DFT results

With transition-state theory on rev-vdW-DF2//r2SCAN+rVV10, we obtain for HfCl4 adsorbed on a full inhibitor layer of aniline (bound by aniline + OH* → C6H6N* + H2O; 4.2 per nm²), less one molecule per cell, on amorphous HfO₂ film surface with an areal OH density of 6.7/nm² (1.19 nm² surface unit cell) (remark: not checked against measurements; it binds more strongly between the inhibitors; one patch of a glass that a learned potential made; rates may be too high at low temperature; with estimated vibrations) an E_a(molecular desorption, 250 °C) in the Arrhenius rate law of 0.56 eV, a log10 k_des (k_des in s⁻¹) for desorption of the intact molecule at 150 °C of 11.6 and a log10 k_des (k_des in s⁻¹) for desorption of the intact molecule at 250 °C of 12.8.

Calculations on MoF6 adsorbed on NH-terminated TiN(111) (a full NH monolayer on the sites of the next N layer) (0.93 nm² surface unit cell) with transition-state theory on r2SCAN+rVV10 (remark: not checked against measurements; crowded by its periodic images; the adsorbed molecule is an ion) yield an E_a(molecular desorption, 250 °C) in the Arrhenius rate law of 2.01 eV, a log10 of the pre-exponential for desorption of the adsorbed molecule without reaction, in s⁻¹, at 250 °C of 15.0, a log10 k_des (k_des in s⁻¹) for desorption of the intact molecule at 150 °C of -8.9, a log10 k_des (k_des in s⁻¹) for desorption of the intact molecule at 250 °C of -4.3, a log10 k_des (k_des in s⁻¹) for desorption of the intact molecule at 350 °C of -1.2 and a log10 k_des (k_des in s⁻¹) for desorption of the intact molecule at 450 °C of 1.0.

With transition-state theory on HSE06-D3(BJ)//r2SCAN+rVV10, we obtain for dicarbonyl(cyclopentadienyl)(ethyl)ruthenium adsorbed on a full inhibitor layer of bis(dimethylamino)dimethylsilane (bound by SiMe2(NMe2)2 + H* → SiC4H12N* + C2H7N; 2.1 per nm²), less one molecule per cell, on amorphous SiO₂ film surface with an areal OH density of 4.1/nm² (1.45 nm² surface unit cell) (remark: not checked against measurements; one patch of a glass that a learned potential made; the reference layer relaxed to a lower form; the slab has a lower form; with estimated vibrations) an E_a(molecular desorption, 250 °C) in the Arrhenius rate law of 0.72 eV, a log10 k_des (k_des in s⁻¹) for desorption of the intact molecule at 150 °C of 9.3, a log10 k_des (k_des in s⁻¹) for desorption of the intact molecule at 250 °C of 11.0 and a log10 k_des (k_des in s⁻¹) for desorption of the intact molecule at 350 °C of 12.1.

Calculations on tricarbonyl(trimethylenemethane)ruthenium adsorbed on a full inhibitor layer of (dimethylamino)trimethylsilane (bound by SiMe3(NMe2) → SiC3H9* + C2H6N*; 1.2 per nm²), less one molecule per cell, on W(110) with a (2×1) overlayer of 0.5 ML O in threefold hollow sites (1.70 nm² surface unit cell) with transition-state theory on rev-vdW-DF2//r2SCAN+rVV10 (remark: not checked against measurements; with estimated vibrations) yield an E_a(molecular desorption, 250 °C) in the Arrhenius rate law of 0.55 eV, a log10 k_des (k_des in s⁻¹) for desorption of the intact molecule at 150 °C of 11.0 and a log10 k_des (k_des in s⁻¹) for desorption of the intact molecule at 250 °C of 12.3.